Calculated properties

Crystal	Symmetry	Case	Theory	Remark	Result
Zn₅Pd₄Zr	P4/mmm	-	DFT-r2SCAN	-	lattice constant a 3.082 Å; lattice constant c 15.55 Å
UAl3	Pm-3m	Sn substituting for Al, 1 in 24	DFT-r2SCAN	not the ground state	density of states within about 0.4 eV of the Fermi level 0.714 states/eV per atom; spin polarisation near the Fermi level 39.65 %; largest spin moment on one atom 2.274 μB
Au13Cu2	P-1	(110) surface, 7.9 Å film	DFT-PBEsol	-	density of states within about 0.2 eV of the Fermi level 0.281 states/eV per atom
MgBe2Se3	Cc	(010) surface, 5.8 Å film	PET-MAD-S 1.6 (machine-learned potential)	-	surface energy 0.55 J/m²
Mo₃Ta₂C₂N₃	P3m1	substitutional Nb impurity at the Mo site (site 1 of 3), 1-in-12 replacement	DFT-HSE06	-	density of states within about 0.4 eV of the Fermi level 0.126 states/eV per atom
ordered In₀.₂₅Ga₀.₂₅Al₀.₅P	Amm2	substitutional Pb impurity at the In site, 1-in-4 replacement	DFT-HSE06	doubtful: it includes the strain energy of another functional's geometry	substitution energy 2.10 eV
α-TeVO₄	P2₁/c	(001) surface, 12.1 Å thin film	optPBE-vdW	-	ionization energy 4.85 eV
AlIn₂	Fddd	neutral Al interstitial, 36-atom supercell	r2SCAN+D3(BJ)-ATM+SOC	-	density of states within about 0.4 eV of the Fermi level 0.408 states/eV per atom